DFT results

crystal & symmetry & method & volume [Å³/atom] \\
\hline
CdZnGeO$_4$ & #51 & MACE-MPA-0 (machine-learned potential) & 12.2 \\